Computed values

formula; space group; theory; remark; enthalpy of formation [eV atom⁻¹]; experiment
SnAu₃; Pm-3m; WC; -; -0.05; -
ordered PdGe₀.₂₅Si₀.₇₅; Pm; MACE-MPA-0 (machine-learned potential); -; -0.52; -
Pb₃SnC₂Ge₂; Pmm2; MACE-MPA-0 (machine-learned potential); -; 0.79; -
Zn₂CdMgO₄; P1; SevenNet-0 (machine-learned potential); -; -1.61; -
YAlB2N4; P3m1; PET-OMat-S (machine-learned potential); doubtful: it includes the strain energy of another functional's geometry; -0.16; -
Al₂GaP₃; P3m1; DFT (PBEsol); -; -0.52; -
ordered Hg₀.₅Zn₀.₅Se; P-3m1; rev-vdW-DF2; -; -0.26; -
NbZrO₄; P4/mmm; DFT (PBE); -; -2.80; -
SnCo₂V; Fm-3m; WC; doubtful: it includes the strain energy of another functional's geometry; -0.12; -
WCuSe₄; P2/m; DFT-LDA; -; -0.09; -
NbSSe; P63mc; PBE+D3(BJ); -; -1.01; -
Au₃AsS₃; R3c; DFT-LDA; doubtful: it includes the strain energy of another functional's geometry; -0.09; -
zircon-type yttrium arsenate; I4₁/amd; DFT-LDA; -; -2.60; -
GeSi2C2Sn; P3m1; DFT (PBE); doubtful: it includes the strain energy of another functional's geometry; 0.49; -
Ga6As5Sb; Cm; PET-OMat-S (machine-learned potential); -; -0.28; -
Bi₂Pb₂Te₅; P-3m1; SevenNet-l3i5 (machine-learned potential); doubtful: it includes the strain energy of another functional's geometry; -0.26; formation enthalpy -225 kJ/mol